cubic Co7 Ni9 (space group Pm-3m)
functional: r2SCAN
avg. Bader charge (Co): 0.17 e
avg. Bader charge (Ni): -0.14 e

rhombohedral Bi3 Cs3 Np1 Se8 (space group R-3m)
functional: r2SCAN+rVV10
avg. Bader charge (Cs): 0.79 e
avg. Bader charge (Bi): 1.20 e
avg. Bader charge (Np): 1.90 e
avg. Bader charge (Se): -0.98 e

monoclinic Cd2 Np1 Se6 Tl3 (space group C2/m)
functional: r2SCAN+rVV10
avg. Bader charge (Tl): 0.56 e
avg. Bader charge (Cd): 0.88 e
avg. Bader charge (Np): 1.87 e
avg. Bader charge (Se): -0.88 e

monoclinic Mg1 N1 Sc3 (space group Pm)
functional: r2SCAN
avg. Bader charge (Mg): -0.19 e
avg. Bader charge (N): -2.07 e

monoclinic Al2 Fe1 Si2 (space group C2/m)
functional: r2SCAN
avg. Bader charge (Fe): -2.27 e
avg. Bader charge (Al): 1.85 e
avg. Bader charge (Si): -0.71 e

tetragonal Ga1 Ge2 La5 (space group I4/mcm)
functional: r2SCAN
avg. Bader charge (La): 1.04 e
avg. Bader charge (Ga): -1.92 e
avg. Bader charge (Ge): -1.64 e

hexagonal Al6 Au3 Y2 (space group P-62m)
functional: r2SCAN
avg. Bader charge (Au): -3.48 e

monoclinic Ba3 Ni1 Sr1 (space group Cc)
functional: r2SCAN+rVV10
avg. Bader charge (Ba): 0.56 e
avg. Bader charge (Sr): 0.16 e
avg. Bader charge (Ni): -1.84 e

hexagonal Hf1 Ti2 (space group P-62m)
functional: r2SCAN
avg. Bader charge (Ti): 0.34 e

NiPd6Pt2 (space group C2/m)
functional: r2SCAN
avg. Bader charge (Ni): 0.52 e
avg. Bader charge (Pd): 0.00 e
avg. Bader charge (Pt): -0.26 e

monoclinic Ba2 Hg1 Pu1 S5 (space group Cc)
functional: r2SCAN+rVV10
avg. Bader charge (Ba): 1.49 e
avg. Bader charge (Hg): 0.48 e
avg. Bader charge (Pu): 1.95 e
avg. Bader charge (S): -1.08 e

tetragonal Cu1 Mg2 Ni2 Sc5 (space group P4/mbm)
functional: r2SCAN
avg. Bader charge (Mg): 0.62 e